Computed values

hexagonal AlN (P63mc) with Te substituting for 6.25% of the N atoms (3.0×10²¹ cm⁻³), without spin-orbit coupling, periodic arrangement of neutral dopant atoms, undoped bulk r2SCAN cell dimensions
functional: HSE06 on r²SCAN geometries
remark: not checked against measurements; the structure may be peculiar to so small a cell
computed Eg between filled and empty bands (doped supercell, sampled k-points): 1.565 eV

AlSb (F-43m) with C on 3.12% of the Al sites (5.4×10²⁰ cm⁻³), periodic array of neutral dopants, at the undoped r2SCAN+rVV10 lattice, no spin-orbit coupling
functional: HSE06 on r²SCAN geometries
remark: not checked against measurements; a negative gap means that bands overlap
computed Eg between filled and empty bands (doped supercell, sampled k-points): -0.020 eV

cubic SrTiO3 (Pm-3m) with Mo on 12.5% of the Ti sites (2.1×10²¹ cm⁻³), periodic array of neutral dopants, at the undoped r2SCAN lattice, no spin-orbit coupling
functional: HSE06 on r²SCAN geometries
remark: not checked against measurements; a negative gap means that bands overlap; its carriers are neither clearly free nor bound
computed Eg between filled and empty bands (doped supercell, sampled k-points): -0.222 eV

Si3Ge in the P-4m2 structure with 4.17% Pb occupancy of the Si sublattice (1.5×10²¹ cm⁻³), ordered alloy, periodic neutral dopants, site beside 2 Si and 2 Ge, undoped r2SCAN lattice, site symmetry mm2, no SOC
functional: LAK on r²SCAN geometries
remark: not checked against measurements; another form is close in energy, and other methods may prefer it
computed Eg between filled and empty bands (doped supercell, sampled k-points): 0.781 eV

niobium-doped α-Ga2O3, R-3c, with Nb substituting for 1.56% of the Ga atoms (6.5×10²⁰ /cm³), without spin-orbit coupling, periodic arrangement of neutral dopant atoms, undoped bulk r2SCAN cell dimensions
functional: TASK on r²SCAN geometries
remark: not checked against measurements; other states lie between the host-like edges
computed Eg between filled and empty bands (doped supercell, sampled k-points): 0.160 eV